Computed values

compound, space group, functional, isochoric specific heat capacity (298 K) [J/(g K)]
Ag₃P₂S₈Y, #15, r2SCAN, 0.421
AgCrHfS₄, #8, r2SCAN, 0.341
AgAlMg₂Te₄, #121, r2SCAN+rVV10, 0.270
AlAs₂KO₇, #2, r2SCAN, 0.595
Ca₆S₅Se, #12, r2SCAN, 0.578
ordered Mg₀.₂₅Cd₀.₂₅Zn₀.₅S, #121, r2SCAN, 0.455
ordered MoTe₀.₅Se₁.₅, #156, r2SCAN+rVV10, 0.248
C₂HoKO₆, #15, r2SCAN, 0.498
BiLaO₄, #14, r2SCAN, 0.298
BeIn2S4, I-42m, r2SCAN, 0.411
Na(C₂H₅O₂N)(NO₃), #9, r2SCAN, 1.09
rhombohedral Cr₂S₃, -, r2SCAN, 0.544
N₆Sc₅Y, #12, r2SCAN, 0.580
Ag6MgF8, R-3, r2SCAN, 0.418
Bi₂FeHf₂Pt, #122, r2SCAN, 0.140
fluoro-tremolite Ca₂F₂Mg₅O₂₂Si₈, -, r2SCAN, 0.777